Calculated properties

r2SCAN+D4 predicts that the copper gallium fluoride CuGaF4 (No. 14) has a ρ of 4.47 g/cc and a decomposition energy ΔE_d (compound minus competing phases) of 130 meV/atom.
r²SCAN gives the scandium aluminum nitride Sc3Al17N17 (No. 156) a bulk modulus B_0 of 178 GPa.
HSE06 gives Nb2Ta2AgLi3O12 (No. 201) a formation energy of -2.52 eV per atom.
When ZrO2 (Fm-3m) is measured, the density is 5.89 g/cm³ (cubic, single crystal, synthetic gem cubic zirconia). When ZrO2 (P21/c) is measured, the cohesive energy is 7.59 eV per atom (atomization enthalpy at 298 K, from measured heats, thermochemical cycle). r2SCAN+rVV10 gives cubic zirconia a ρ of 6.25 g/cc, a decomposition energy ΔE_d (compound minus competing phases) of 46 meV/atom and an atomization energy per atom of 7.65 eV per atom.
Meep, on r2SCAN with the gap of HSE06 gives nickel dioxide (NiO2) (No. 12) a wire-grid PER at 365 nm of 45.6 dB and a wire-grid polarizer transmittance at 365 nm of 61 %.
Ziman's formula (on r2SCAN's electron-phonon coupling, with PBEsol's spin-orbit correction) predicts that the magnesium hafnium hydride MgHfH4 (No. 166) (spin-orbit: if heavy) has a d ln ρ_e-ph/dT at T = 300 K (r2SCAN, SOC-corrected where applicable) of 0.420 % per K.
r²SCAN predicts that the hafnium manganese cobalt silicide HfMn2Co4Si (No. 123) has a maximum local magnetic moment of 3.32 μ_B, a magnetic polarization J of 1.20 T, a magnitude of the spin polarisation P at the Fermi energy of 73 % and a lowest energy among non-FM spin configurations, referenced to FM of 210 meV per magnetic atom.
Boltzmann equation in r2SCAN+U gives vanadium monoxide (VO) (No. 194) (temperature: 300) (remark: without scattering by spins) an average lattice thermal conductivity at 300 K (r2SCAN+U) of 57.4 W/m-K, a lattice thermal conductivity along the least conductive direction at 300 K (BTE, r2SCAN+U) of 55.74 W/m-K and a κ_L,max/κ_L,min at 300 K from the r²SCAN+U phonon BTE of 1.09.
r2SCAN with the gap of HSE06, with independent particles gives ferroelectric lithium tantalate (No. 161) a k_film(193 nm) of 1.32 and a n (film, λ = 193 nm) of 2.91.
HSE06 predicts that Mg2Sb2Te5 (No. 164) has a calculated E_g^dir of 0.77 eV.
r2SCAN+U predicts that Ba2NiTeO6 (C2/m) has a formation energy of -2.20 eV per atom.
HSE06 gives the sodium lithium yttrium phosphide NaLi2YP2 (No. 164) an electron complexity factor (HSE06) of 4.3, a m_e* (HSE06, lightest direction) of 0.40 m_0, a HSE06 conduction-band effective mass in the heavy-mass direction of 0.76 m_0, a minimum vertical separation between the two lowest conduction bands near the CBM (HSE06) of 2 eV, an assured Fermi surface complexity factor for electrons from HSE06 of 4.3 and an assured conduction-band density of states effective mass at the HSE06 level of 1.26 m_0.